DFT results

formula  symmetry  system  method  result  expt.
(114)-oriented orthorhombic Er₃Ni₄Ge₄ surface  Immm, orthorhombic  nonmagnetic calculation  r2SCAN meta-GGA  surface energy 1.5 J/m^2  -
monoclinic Co₂Sb₂Se₅  P2₁/m, monoclinic  -  r2SCAN+rVV10  mean atomic volume 21 Å^3/atom  -
BaBe(CO3)2  C2  -  HSE06 hybrid DFT  calculated electronic band gap 7.1 eV  -
monoclinic Mn₄N₃  C2/m, monoclinic  -  r2SCAN meta-GGA  max. atomic moment 3.38 Bohr magnetons; magnetization 0.00 T; spin polarization ratio at the Fermi energy (absolute value) 0.00 %; ferromagnetic stabilization energy relative to the lowest competing magnetic order -249 meV per magnetic atom  -
tetragonal Ba₂MoTcO₆  I4/mmm, tetragonal  -  r2SCAN meta-GGA  mean atomic volume 13 Å^3/atom  -
monoclinic SrCuMn₂O₅  P2₁/c, monoclinic  -  r2SCAN+U  max. atomic moment 3.30 Bohr magnetons; magnetization 0.00 T; ferromagnetic stabilization energy relative to the lowest competing magnetic order -37 meV per magnetic atom  -
orthorhombic Ti₂Zn₃Si  Cmmm, orthorhombic  -  r2SCAN meta-GGA  calculated density 6.08 g/cm3; energy relative to competing phases 105 meV/atom; atomisation energy per atom 3.40 eV atom⁻¹; density of states at the Fermi level 0.49 per eV per atom  -
LiFe6Ge4  R-3m  (10-11) surface  r2SCAN meta-GGA  surface energy 1.3 J/m^2  -
tetragonal Hf₂TaC  P4/nmm, tetragonal  -  r2SCAN meta-GGA  mean atomic volume 17 Å^3/atom  -
rhombohedral Ta₁₁Au₂C₉  R3m, rhombohedral  -  r2SCAN meta-GGA  energy relative to competing phases 14 meV/atom; density of states at the Fermi level 0.32 per eV per atom  -
triclinic Sb₂SiSe₅  P1̄, triclinic  -  r2SCAN+rVV10  mean atomic volume 30 Å^3/atom  -
TaTe4  P4/nbm  -  r2SCAN+rVV10  formation enthalpy -0.2 eV atom⁻¹  -
monoclinic Cu₂SnPS₄F  P2₁, monoclinic  -  r2SCAN+rVV10  calculated density 4.21 g/cm3; energy relative to competing phases 44 meV/atom; atomisation energy per atom 3.86 eV atom⁻¹  -
trigonal YSi₂N₃  P3̄1m, trigonal  -  r2SCAN meta-GGA  mean atomic volume 13 Å^3/atom  -
orthorhombic trinickel diarsenide (Ni₃As₂)  Cmcm, orthorhombic  -  r2SCAN+rVV10  mean atomic volume 13 Å^3/atom  -
Ni5Pt7  P4/mmm  -  r2SCAN meta-GGA  formation enthalpy -0.1 eV atom⁻¹  -
Gd2VO5  P21/c  -  r2SCAN+U  formation enthalpy -3.4 eV atom⁻¹  -
Ag2HfSiO5  P212121  -  r2SCAN meta-GGA  calculated density 7.32 g/cm3; energy relative to competing phases 41 meV/atom; atomisation energy per atom 5.75 eV atom⁻¹  -
tetragonal LaCr₃As₃  P4/nmm, tetragonal  -  r2SCAN+rVV10  mean atomic volume 21 Å^3/atom  -
hexagonal SrMo₆Se₆  P6̄, hexagonal  start: HSE06  G₀W₀@HSE06  min. E_g^dir (G0W0, HSE06 start) 0.46 eV; E_g^dir − E_g (HSE06+G0W0) 0.06 eV  -
triclinic Cu₃Ge₂Sb₅  P1, triclinic  -  r2SCAN+rVV10  calculated density 6.93 g/cm3; energy relative to competing phases 51 meV/atom; atomisation energy per atom 3.40 eV atom⁻¹; density of states at the Fermi level 0.16 per eV per atom  -
monoclinic CoCu₂GeAs₃  C2/m, monoclinic  -  r2SCAN+rVV10  mean atomic volume 16 Å^3/atom  -
orthorhombic SrCuZnF₇  Pnma, orthorhombic  -  r2SCAN meta-GGA  max. atomic moment 1.20 Bohr magnetons; magnetization 0.00 T; ferromagnetic stabilization energy relative to the lowest competing magnetic order -4 meV per magnetic atom  -
orthorhombic VB₂O₄  Pccn, orthorhombic  -  r2SCAN+U  net magnetic moment μ 0.0 μ_B/atom  -
orthorhombic K₃CoO₂  Pnma, orthorhombic  -  r2SCAN meta-GGA  max. atomic moment 1.66 Bohr magnetons; magnetization 0.00 T  -
NaFeS2  I-42d  -  a search for other structures (r2SCAN, from learned potentials' guesses)  energy difference E(lowest other structure found) − E(crystal) -7 meV/atom  -
Mg3HgO4  Pmn21  -  AFQMC on cohesion (with the RPA's size correction)  AFQMC cohesive energy 4.29 eV atom⁻¹; ratio of the correlation contribution to the total cohesive energy 37 %  -
Co2PdSn2  I4/mmm  -  r2SCAN meta-GGA  formation enthalpy 0.1 eV atom⁻¹  -
CaSO4  P213  -  r2SCAN meta-GGA  G 10 GPa; E 28 GPa  CaSO4 (anhydrite, Cmcm): shear modulus = 29.3 GPa (single crystal, 298 K, isotropic average), Young's modulus = 79 GPa
NbRuWTe6  P21  -  r2SCAN+rVV10  mean atomic volume 27 Å^3/atom  -
monoclinic RbBC₈  Pm, monoclinic  -  r2SCAN+rVV10  calculated density 2.31 g/cm3; energy relative to competing phases 4 meV/atom; atomisation energy per atom 6.98 eV atom⁻¹  -
trigonal MnCoNi₂Ge₂  P3̄m1, trigonal  -  r2SCAN meta-GGA  calculated density 8.55 g/cm3; energy relative to competing phases 46 meV/atom; atomisation energy per atom 4.42 eV atom⁻¹; density of states at the Fermi level 0.33 per eV per atom  -